Calculated properties

Calculations on KSc2O2N (P-3m1, no. 164) with r²SCAN+rVV10 yield a shear modulus of 90 GPa and a Young's modulus of 221 GPa. Calculations on Zn7Al2Ge7As16 (P-4, no. 81) (non-spin-polarized) with HSE06 hybrid DFT yield a calculated band gap of 0.94 eV. Calculations on GdMgSn (I4/mmm, no. 139) with r2SCAN meta-GGA yield a shear modulus of 39 GPa and a Young's modulus of 97 GPa. Calculations on NaSi4As5 (P21/m, no. 11) with r²SCAN+rVV10 yield a volume of 23.9 Å³/atom. With r2SCAN meta-GGA, we obtain for SrThRh2 (Pmmn, no. 59) a volume of 24.8 Å³/atom. Calculations on CuRu2O6 (P321, no. 150) with r2SCAN meta-GGA (remark: the magnetic order is undecided) yield a magnetic moment of 0.12 μB/atom. Calculations on Ba3Cd2As2S2 (R-3m, no. 166) with r²SCAN+rVV10 yield a shear modulus of 29 GPa and a Young's modulus of 72 GPa. Calculations on Hf2SnN4 (Fd-3m, no. 227) with r2SCAN meta-GGA yield a shear modulus of 115 GPa and a Young's modulus of 292 GPa. With G0W0 from r²SCAN (with r²SCAN's spin-orbit coupling added), we obtain for Hg2Pt3S8 (R-3m, no. 166) a calculated least direct gap by G0W0 with spin-orbit coupling of 1.65 eV and a calculated excess of the least direct gap over the band gap by G0W0 with spin-orbit coupling of 0.42 eV. Calculations on NaTa2In (P4/nmm) with r²SCAN+rVV10 yield a formation energy of 0.04 eV/atom. Calculations on ordered Ba0.5Ca0.5Te (R-3m, no. 166) with an optimally tuned hybrid (PBE-based) yield a tuned share of exact exchange at short range of 40.8 % and a spread of the Wannier function that it's tuned on of 3.20 Å². Calculations on K8Sr8PbSn7HCl38F (P1, no. 1) with HSE06 hybrid DFT yield a calculated band gap with spin-orbit coupling of 3.58 eV.